Computed values

hexagonal ErHgSn (P6_3/mmc) / r2SCAN / cell volume per atom: 25.3 Å^3/atom
Zr3C2Br2 (P-3m1) / r2SCAN / second-highest principal plasma energy divided by the highest: 1 / solar absorptance αs (flat surface): 59 % / daylight transmittance at a film thickness of 200 nm: 1 % / negative of the ratio of the real to the imaginary part of the permittivity at 555 nm: 0.00 / R(555 nm): 20 % / reflectance difference between polarizations at 555 nm: 7 points
hexagonal CuLiO2 (P6_3/m) / r²SCAN+U / total magnetic moment per atom: 0.00 μB/atom
cubic Cr6Ge3SiV6 (Pa-3) / r2SCAN / mass per unit volume: 7.21 g/cm3 / decomposition energy (negative if stable): 33 meV/atom / cohesive energy Ec: 4.34 eV atom⁻¹ / density of states at the Fermi energy: 0.39 per eV per atom